First-principles data

## Y3CoAl3Sn2 (P-62m)
optB88-vdW results
formation energy per atom: -0.7 eV per atom

## Hf2PtSe3STe2 (Cm), +2% isotropic strain within the (001) plane
r2SCAN+D3(BJ) results
strain energy: 7.651 meV atom⁻¹
mean in-plane stress (negative in compression): 2.368 GPa

## ZrRhNiCu (Pmmm), +3% strain applied along the [001] axis
SG4 results
density of states N(E) averaged over approximately E_F ± 0.2 eV: 0.226 states/eV per atom
mean magnitude of the group velocity on the Fermi surface: 3.595 10⁵ m/s
strain energy: 6.636 meV atom⁻¹
σ (uniaxial, tension positive): 5.458 GPa

## MgY2Al (Fm-3m)
OFR2 results
density of states N(E) averaged over approximately E_F ± 0.2 eV: 0.559 states/eV per atom
mean magnitude of the group velocity on the Fermi surface: 3.710 10⁵ m/s

## CaPtGaAl2 (I4mm)
hybrid DFT (HSE06) results
average volume per atom: 19 Å³ per atom

## CaMgAgY (F-43m)
DFT-PBEsol results
average volume per atom: 25 Å³ per atom

## Sr2IrCd (Cm)
DFT-PBEsol results
K_0: 25 GPa

## Ga2Se2S (Cm)
PBE0+SOC results
computed energy gap: 2.4 eV